Calculated properties

Q: What does r²SCAN give for orthorhombic SrYScTe4 [Pnma, #62]?
A: The density is 5.28 g/cm³, the energy above competing phases is 4 meV/atom and the cohesive energy is 4.42 eV/atom.

Q: What does HSE06+D3 give for Sb2Se [P-3m1]?
A: The density is 6.64 g/cm³ and the energy above competing phases is 26 meV/atom.

Task: estimate the r²SCAN result for orthorhombic Al2GeSe [Pna21, #33].
Answer: density 3.60 g/cm³, energy above competing phases 20 meV/atom and cohesive energy 3.83 eV/atom

Q: What does r2SCAN+rVV10 give for HoFeB [P4/nmm]?
A: The density is 8.37 g/cm³, the energy above competing phases is 28 meV/atom and the states at Fermi level is 0.55 per eV per atom.

Q: What does r2SCAN+rVV10 give for AgHg2AlS4 [I-42m]?
A: The density is 5.95 g/cm³, the energy above competing phases is 27 meV/atom and the cohesive energy is 3.13 eV/atom.

Q: What does r2SCAN+U give for orthorhombic Gd2TiO5 [Pnma, #62]?
A: The density is 6.59 g/cm³ and the energy above competing phases is -25 meV/atom.

Q: What does r2SCAN+rVV10 give for tetragonal Y4P3S [I4/mmm, #139]?
A: The density is 4.48 g/cm³, the energy above competing phases is -1 meV/atom, the cohesive energy is 5.95 eV/atom and the states at Fermi level is 0.20 per eV per atom.

Q: What does r²SCAN give for double perovskite La2CoIrO6?
A: The density is 8.34 g/cm³, the energy above competing phases is 27 meV/atom, the cohesive energy is 6.08 eV/atom and the states at Fermi level is 0.20 per eV per atom.

Q: What does r2SCAN+rVV10 give for tetragonal AgAl5Te8 [P-42m, #111]?
A: The density is 4.82 g/cm³, the energy above competing phases is 8 meV/atom and the cohesive energy is 3.48 eV/atom.

Task: estimate the r²SCAN result for orthorhombic SrMg5Sn2 [Immm, #71].
Answer: density 3.50 g/cm³, energy above competing phases 47 meV/atom, cohesive energy 2.41 eV/atom and states at Fermi level 0.28 per eV per atom

Q: What does r²SCAN give for orthorhombic YMg4Cu [Cmmm, #65]?
A: The density is 3.14 g/cm³, the energy above competing phases is -2 meV/atom, the cohesive energy is 2.60 eV/atom and the states at Fermi level is 0.49 per eV per atom.

Q: What does r2SCAN+rVV10 give for monoclinic La2GaN3 [C2/c, #15]?
A: The density is 6.99 g/cm³, the energy above competing phases is -33 meV/atom and the cohesive energy is 5.65 eV/atom.
Experiment gives La2GaN3 (phase not stated) a density of 6.97 g/cm³ (167 K, calculated from X-ray cell).

Q: What does r2SCAN+rVV10 give for rhombohedral AgRhS2 [R3m, #160]?
A: The density is 6.37 g/cm³, the energy above competing phases is 27 meV/atom and the cohesive energy is 4.21 eV/atom.

Q: What does r²SCAN give for TiP-type ZrAs?
A: The density is 6.73 g/cm³, the energy above competing phases is -221 meV/atom, the cohesive energy is 5.61 eV/atom and the states at Fermi level is 0.34 per eV per atom.

Q: What does PBEsol give for cubic NiZnSb [F-43m, #216]?
A: The density is 8.14 g/cm³, the energy above competing phases is -2 meV/atom and the states at Fermi level is 0.37 per eV per atom.

Task: estimate the r²SCAN result for Fe2B7 [Pbam].
Answer: density 4.83 g/cm³, energy above competing phases 15 meV/atom, cohesive energy 5.95 eV/atom and states at Fermi level 0.17 per eV per atom

Task: estimate the r²SCAN result for monoclinic ZnTiNb2O8 [C2/c, #15].
Answer: density 5.35 g/cm³, energy above competing phases 5 meV/atom and cohesive energy 6.29 eV/atom

Task: estimate the r²SCAN result for tetragonal K4Nb3O10 [I4/mmm, #139].
Answer: density 4.14 g/cm³, energy above competing phases 42 meV/atom, cohesive energy 5.57 eV/atom and states at Fermi level 0.15 per eV per atom

Q: What does r²SCAN give for 1:2 ordered perovskite Ba3MgTa2O9?
A: The density is 7.62 g/cm³, the energy above competing phases is -69 meV/atom and the cohesive energy is 6.58 eV/atom.
When Ba3MgTa2O9 (P-3m1) is measured, the density is 7.636 g/cm³ (1:2 ordered hexagonal perovskite, theoretical density from lattice parameters).

Task: estimate the r2SCAN+rVV10 result for orthorhombic LaRhSe3 [Pnma, #62].
Answer: density 7.23 g/cm³, energy above competing phases -3 meV/atom and cohesive energy 5.07 eV/atom

Q: What does r2SCAN+rVV10 give for orthorhombic BaAsF [Cmcm, #63]?
A: The density is 5.42 g/cm³, the energy above competing phases is -20 meV/atom, the cohesive energy is 4.68 eV/atom and the states at Fermi level is 0.18 per eV per atom.

Q: What does r²SCAN give for orthorhombic Ca2Ga2S5 [Pbca, #61]?
A: The density is 3.20 g/cm³, the energy above competing phases is 29 meV/atom and the cohesive energy is 4.28 eV/atom.

Task: estimate the PBEsol result for monoclinic Pd7Se2 [P21/c, #14].
Answer: density 10.88 g/cm³, energy above competing phases 10 meV/atom and states at Fermi level 0.48 per eV per atom

Q: What does r²SCAN give for orthorhombic BaRh2Ga2 [Fddd, #70]?
A: The density is 7.43 g/cm³, the energy above competing phases is -62 meV/atom, the cohesive energy is 4.46 eV/atom and the states at Fermi level is 0.06 per eV per atom.

Q: What does r2SCAN+rVV10 give for K2CeAg2S4 [C2/m]?
A: The density is 4.32 g/cm³, the energy above competing phases is -16 meV/atom and the cohesive energy is 4.06 eV/atom.

Task: estimate the r²SCAN result for orthorhombic Ag2Se [Pnma, #62].
Answer: density 8.00 g/cm³, energy above competing phases 9 meV/atom and cohesive energy 2.88 eV/atom
Measurements on Ag2Se (P212121) find a cohesive energy of 2.91 eV per atom (heats of formation). Measurements on Ag2Se (orthorhombic, P212121) find a density of 8.2 g/cm³.

Task: estimate the r²SCAN result for trigonal HfTi2C3 [P-3m1, #164].
Answer: density 7.85 g/cm³, energy above competing phases 43 meV/atom, cohesive energy 7.40 eV/atom and states at Fermi level 0.13 per eV per atom

Task: estimate the r²SCAN result for orthorhombic Y3Pd2Si3 [Cmcm, #63].
Answer: density 5.96 g/cm³, energy above competing phases 3 meV/atom, cohesive energy 5.34 eV/atom and states at Fermi level 0.30 per eV per atom

Task: estimate the r2SCAN+rVV10 result for LaZn3As3 [Pnma].
Answer: density 6.31 g/cm³, energy above competing phases -48 meV/atom and cohesive energy 3.35 eV/atom

Task: estimate the r²SCAN result for alpha-AgAlO2.
Answer: density 6.30 g/cm³, energy above competing phases -59 meV/atom and cohesive energy 5.21 eV/atom

Task: estimate the r²SCAN result for Zr2Mn3Ni [R-3m].
Answer: density 7.03 g/cm³, energy above competing phases 0 meV/atom, cohesive energy 4.53 eV/atom and states at Fermi level 0.55 per eV per atom

Q: What does r²SCAN give for orthorhombic Sc4SnS2 [Cmcm, #63]?
A: The density is 4.19 g/cm³, the energy above competing phases is 19 meV/atom, the cohesive energy is 5.09 eV/atom and the states at Fermi level is 0.61 per eV per atom.